We ran transition-state theory on r2SCAN+rVV10 on the reaction [C4H9O3P]H* + MoOCl4 → [C4H9O3P]MoOCl3* + HCl at a full inhibitor layer of butylphosphonic acid (bound by BuPO3H2 → PC4H10O3* + ½ H2; 5.6 per nm²), less one molecule per cell, on clean (100) surface of TiN (1.78 nm² supercell, gas pressure 10 Pa) (remark: not checked against measurements; each molecule is taken to wait as the bound ion; with estimated vibrations) and found that its log10 of the reverse rate constant in s⁻¹ at 400 °C is 3.8 and its lg of the reactive collision probability at the surface at 400 °C is -0.1.
We ran transition-state theory on r2SCAN+rVV10 on the reaction O-H* + Hf(OtBu)4 → O-Hf(OtBu)3* + tBuOH (Hf(OtBu)4 = tetrakis(tert-butoxo)hafnium) at a full inhibitor layer of aniline (bound by aniline + OH* → C6H6N* + H2O; 4.2 per nm²), less one molecule per cell, on amorphous HfO2 with 6.7×10¹⁴ OH/cm² (1.19 nm² supercell, gas pressure 10 Pa) (remark: not checked against measurements; a surface atom is drawn up, over an unknown barrier; an unconfirmed saddle; one patch of a glass that a learned potential made; with estimated vibrations) and found that its log10 of the reverse rate constant in s⁻¹ at 250 °C is 12.6 and its lg of the reactive collision probability at the surface at 250 °C is -14.3.
When the reaction MoCl5 → MoCl5* (between the inhibitors) at a full inhibitor layer of hexanethiol (bound by HexSH → C6H13S* + ½ H2; 6.1 per nm²), less one molecule per cell, on bare W(110) slab (1.48 nm² supercell, gas pressure 10 Pa) is calculated with transition-state theory on optB88-vdW//r2SCAN+rVV10 (remark: not checked against measurements; each molecule is taken to wait as the bound ion; from a constrained structure, not a true saddle; the inhibitors move aside, over an unknown barrier; the reference layer relaxed to a lower form; the top may be a constrained point on the way into the layer; with estimated vibrations), the log10 of the reverse rate constant in s⁻¹ at 400 °C is -8.3 and the lg of the reactive collision probability at the surface at 400 °C is -2.9.
When the reaction [C6H6N]* + Mo(PhEt)2 → [C6H6N]Mo(PhEt)* + PhEt (Mo(PhEt)2 = bis(ethylbenzene)molybdenum) at a full inhibitor layer of aniline (bound by aniline + OH* → C6H6N* + H2O; 4.5 per nm²) on amorphous Al2O3 with 7.2×10¹⁴ OH/cm² (1.11 nm² supercell, gas pressure 10 Pa) is calculated with transition-state theory on optB88-vdW//r2SCAN+rVV10 (remark: not checked against measurements; from a constrained structure, not a true saddle; one patch of a glass that a learned potential made; the slab has a lower form; with estimated vibrations), the log10 of the reverse rate constant in s⁻¹ at 250 °C is -7.5 and the lg of the reactive collision probability at the surface at 250 °C is -38.2.
When the reaction MoCl5 → MoCl4* + Cl* at a full inhibitor layer of pyrrole (bound by pyrrole → C4H4N* + ½ H2; 4.6 per nm²) on bare Mo(110) slab (1.54 nm² supercell, gas pressure 10 Pa) is calculated with transition-state theory on optB88-vdW//r2SCAN+rVV10 (remark: not checked against measurements; each molecule is taken to wait as the bound ion; from a constrained structure, not a true saddle; the inhibitors move aside, over an unknown barrier; the top may be a constrained point on the way into the layer; with estimated vibrations), the log10 of the reverse rate constant in s⁻¹ at 400 °C is 1.9.
We ran transition-state theory on rev-vdW-DF2//r2SCAN+rVV10 on the reaction Hf(NMe2)4 → C8H23HfN4* + H* (by C-H scission; Hf(NMe2)4 = tetrakis(dimethylamido)hafnium) at a full inhibitor layer of thiophene (bound by thiophene → C4H3S* + ½ H2; 4.7 per nm²) on bare Cu(111) slab (1.48 nm² supercell, gas pressure 10 Pa) (remark: not checked against measurements; a product has no bond to the surface, and might desorb; an unconfirmed saddle; the inhibitors move aside, over an unknown barrier; with estimated vibrations) and found that its log10 of the reverse rate constant in s⁻¹ at 250 °C is 7.6.
When the reaction Hf(NMe2)4 → C8H23HfN4* + H* (by C-H scission; Hf(NMe2)4 = tetrakis(dimethylamido)hafnium) at a full inhibitor layer of C6H6 (bound by C6H6 → C6H6*; 2.5 per nm²), less one molecule per cell, on bare Ru(0001) slab (1.57 nm² supercell, gas pressure 10 Pa) is calculated with transition-state theory on rev-vdW-DF2//r2SCAN+rVV10 (remark: not checked against measurements; an unconfirmed saddle; no path to this product was searched; the inhibitors move aside, over an unknown barrier; with estimated vibrations), the log10 of the reverse rate constant in s⁻¹ at 250 °C is 2.4.
When the reaction aniline → NHPh* + H* (by N-H scission, opening one of the surface's Si-N bonds) on a-Si3N4 slab terminated by NH2 (4.3 nm⁻²) and NH (4.3 nm⁻²) (1.16 nm² supercell, gas pressure 10 Pa) is calculated with transition-state theory on HSE06-D3(BJ)//r2SCAN+rVV10 (remark: r2SCAN+rVV10 missed its lab check on sticking probabilities; its edge-sharing tetrahedra may be unusually reactive; one patch of a glass that a learned potential made; the slab has a lower form), the log10 of the reverse rate constant in s⁻¹ at 250 °C is 0.0.